Computed values

[HSE06 on r²SCAN geometries] amorphous In-Ga-Zn-O (In:Ga:Zn = 2:2:1), O atom (bonded to 1 In, 1 Ga and 3 Zn; to 1 Ga and 2 Zn without the defect; 2.56 Å from the defect) at interstitial H (charge -1; as H on metal; nearest metals Zn at 1.7 Å, Ga at 1.7 Å, Ga at 3.1 Å, Ga at 3.4 Å and Zn at 3.5 Å) (remark: such values missed their lab check; a learned potential made the glass; usually not the lowest form at this charge): C_Q(¹⁷O) = 1.85 MHz
[r²SCAN] amorphous Ga-Zn-O with Ga:Zn = 1:5, O atom (bonded to 3 Zn; 2.10 Å from the defect) at interstitial H (charge -1; as a hydroxyl; nearest metals Zn at 2.5 Å, Zn at 2.6 Å, Zn at 2.7 Å, Zn at 3.0 Å and Zn at 3.0 Å) (remark: such values missed their lab check; a learned potential made the glass; it may ionize in a larger cell; metals trap two of the electrons, and in HSE06 such forms are almost never as stable as charge +1): C_Q(¹⁷O) = 1.92 MHz, asymmetry parameter η of the electric field gradient tensor = 0.68